zircon (ZrSiO4), +1.5% equibiaxial strain in (100)
functional: PBE
theoretical electronic band gap: 4.6 eV
expt.: unstrained ZrSiO4 (body-centred tetragonal, I41/amd): band gap = 6.5 eV (approximate experimental value)

Co2Cu (space group P-3m1)
functional: PBEsol
DOS within ~0.4 eV of EF: 0.916 states/eV per atom
spin polarisation in the vicinity of the Fermi level: -53.17 %
largest local magnetic moment (spin contribution): 1.579 μB

1T-PtS2, with the lattice vectors of PtSe2
functional: rev-vdW-DF2
min. optical phonon freq. at Γ (imag. as negative): 246.2 cm-1

ordered Cd0.5Zn0.5Te (space group P3m1)
functional: HSE06@PBE
theoretical electronic band gap: 1.4 eV